DFT results

Compound & Case & Method & Remark & Molecular E_ads, negative for exothermic adsorption [eV] \\
\hline
bare Cu(111) & SiH2I2 adsorbed on a full inhibitor layer of butanethiol (bound by BuSH → C4H9S* + ½ H2; 6.1 per nm²), less one molecule per cell,, 1.48 nm² cell & rev-vdW-DF2//r²SCAN+rVV10 & not checked against measurements & -0.67 \\
bare Ru(0001) & bis(ethylcyclopentadienyl)ruthenium adsorbed on a full inhibitor layer of butylphosphonic acid (bound by BuPO3H2 → PC4H10O3* + ½ H2; 5.7 per nm²), 1.57 nm² cell & optB88-vdW//r²SCAN+rVV10 & not checked against measurements; the reference layer relaxed to a lower form & -0.89 \\
amorphous Si3N4 with 4.3 NH2 and 4.3 NH per nm² & tetrakis(dimethylamido)hafnium adsorbed on a full inhibitor layer of hexafluoroacetylacetone (enol) (bound by Hhfac + NH2* → C5HO2F6* + NH3; 1.7 per nm²), less one molecule per cell,, 1.16 nm² cell & r²SCAN+rVV10 & not checked against measurements; one patch of a glass that a learned potential made; the slab has a lower form & -1.04 \\
clean tungsten (110) surface & H2 adsorbed on a full inhibitor layer of acetylacetone (enol) (bound by Hacac → C5H7O2* + ½ H2; 2.7 per nm²), in-plane cell area 1.48 nm² & RPBE//r²SCAN+rVV10 & r2SCAN+rVV10 missed its lab check on layers' densities and losses & 0.02 \\
hydroxylated m-ZrO2(-111) slab carrying 4.5 bridging OH per nm² & bis(2,4-dimethylpentadienyl)ruthenium adsorbed, in-plane cell area 1.33 nm² & r²SCAN+rVV10 & not checked against measurements & -1.11 \\
amorphous SiO2 with 4.1 OH per nm² & p-toluidine adsorbed, 1.45 nm² cell & optB88-vdW//r²SCAN+rVV10 & not checked against measurements; one patch of a glass that a learned potential made; the slab has a lower form & -1.37 \\
pristine (100) surface of TiN & bis(ethylbenzene)molybdenum adsorbed on a full inhibitor layer of pyridine (bound by pyridine → C5H4N* + ½ H2; 4.5 per nm²), in-plane cell area 1.78 nm² & rev-vdW-DF2//r²SCAN+rVV10 & not checked against measurements; a structure isn't fully relaxed; its electronic state is in doubt & -0.59 \\
clean molybdenum (110) surface & tricarbonyl(1,3-cyclohexadiene)ruthenium adsorbed, in-plane cell area 1.12 nm² & RPBE//r²SCAN+rVV10 & not checked against measurements & -2.45 \\